Calculated properties

r2SCAN gives YPd2In (P63/mmc) a single-crystal elastic constant C11 of 165 GPa, a single-crystal elastic constant C12 of 95.6 GPa, a single-crystal elastic constant C13 of 80.0 GPa, a single-crystal elastic constant C33 of 146 GPa and a single-crystal elastic constant C44 of 32.3 GPa.
r2SCAN gives IrPd8 (I4/mmm) a single-crystal elastic constant C11 of 301 GPa, a single-crystal elastic constant C12 of 120 GPa, a single-crystal elastic constant C13 of 168 GPa, a single-crystal elastic constant C33 of 250 GPa, a single-crystal elastic constant C44 of 96.0 GPa and a single-crystal elastic constant C66 of 43.4 GPa.
r2SCAN predicts that ZrW4Mo5 (P4/mmm) has a single-crystal elastic constant C11 of 476 GPa, a single-crystal elastic constant C12 of 155 GPa, a single-crystal elastic constant C13 of 153 GPa, a single-crystal elastic constant C33 of 429 GPa, a single-crystal elastic constant C44 of 103 GPa and a single-crystal elastic constant C66 of 106 GPa.
r2SCAN gives TiPd3Cu (Cmcm) a single-crystal elastic constant C44 of 89.7 GPa, a single-crystal elastic constant C55 of 110 GPa and a single-crystal elastic constant C66 of 84.2 GPa.
r2SCAN predicts that chursinite (Hg3AsO4) has a single-crystal elastic constant C46 of 3.9 GPa.
r2SCAN predicts that ordered MgSe0.5S0.5 (R-3m) has a single-crystal elastic constant C11 of 142 GPa, a single-crystal elastic constant C12 of 39.0 GPa, a single-crystal elastic constant C13 of 36.6 GPa, a single-crystal elastic constant C33 of 144 GPa, a single-crystal elastic constant C44 of 49.9 GPa and a single-crystal elastic constant C14 of -3.4 GPa.
r2SCAN+rVV10 predicts that barium aluminum sulfide (P4/nbm) has a single-crystal elastic constant C11 of 63.3 GPa, a single-crystal elastic constant C12 of 19.1 GPa, a single-crystal elastic constant C13 of 19.5 GPa, a single-crystal elastic constant C33 of 112 GPa, a single-crystal elastic constant C44 of 20.4 GPa and a single-crystal elastic constant C66 of 15.2 GPa.
r2SCAN predicts that TiNiRhPd (Pmmm) has a single-crystal elastic constant C11 of 314 GPa, a single-crystal elastic constant C12 of 181 GPa, a single-crystal elastic constant C13 of 161 GPa, a single-crystal elastic constant C22 of 317 GPa, a single-crystal elastic constant C23 of 154 GPa and a single-crystal elastic constant C33 of 317 GPa.
r2SCAN gives La3Pd4 (R-3) a single-crystal elastic constant C15 of -3.9 GPa.
r2SCAN predicts that Sc4Ir2Pd (R-3m) has a single-crystal elastic constant C11 of 193 GPa, a single-crystal elastic constant C12 of 94.7 GPa, a single-crystal elastic constant C13 of 99.6 GPa, a single-crystal elastic constant C33 of 178 GPa, a single-crystal elastic constant C44 of 61.2 GPa and a single-crystal elastic constant C14 of 15.7 GPa.
r2SCAN+rVV10 predicts that C7H12Ag3N3O6S (P-1) has a single-crystal elastic constant C11 of 62.7 GPa, a single-crystal elastic constant C12 of 24.1 GPa, a single-crystal elastic constant C13 of 38.8 GPa, a single-crystal elastic constant C22 of 62.6 GPa, a single-crystal elastic constant C23 of 25.7 GPa and a single-crystal elastic constant C33 of 39.1 GPa.
r2SCAN+rVV10 predicts that Ba3Sb2O (Pbam) has a single-crystal elastic constant C11 of 58.7 GPa, a single-crystal elastic constant C12 of 19.5 GPa, a single-crystal elastic constant C13 of 25.5 GPa, a single-crystal elastic constant C22 of 54.8 GPa, a single-crystal elastic constant C23 of 24.5 GPa and a single-crystal elastic constant C33 of 70.0 GPa.
r2SCAN+U predicts that Rb2NaMn3F12 (P-1) has a single-crystal elastic constant C24 of -0.7 GPa, a single-crystal elastic constant C25 of -4.4 GPa, a single-crystal elastic constant C26 of -2.1 GPa, a single-crystal elastic constant C34 of -0.6 GPa, a single-crystal elastic constant C35 of -5.8 GPa and a single-crystal elastic constant C36 of -0.3 GPa.
r2SCAN gives TiNbZnIn (Pmmm) a single-crystal elastic constant C44 of 109 GPa, a single-crystal elastic constant C55 of 106 GPa and a single-crystal elastic constant C66 of 79.7 GPa.
r2SCAN+rVV10 gives Rb2TlCl3 (Immm) a single-crystal elastic constant C44 of 3.4 GPa, a single-crystal elastic constant C55 of 21.9 GPa and a single-crystal elastic constant C66 of 3.5 GPa.
r2SCAN predicts that LaCuSn (P63/mmc) has a single-crystal elastic constant C11 of 148 GPa, a single-crystal elastic constant C12 of 50.5 GPa, a single-crystal elastic constant C13 of 43.7 GPa, a single-crystal elastic constant C33 of 88.5 GPa and a single-crystal elastic constant C44 of 44.9 GPa.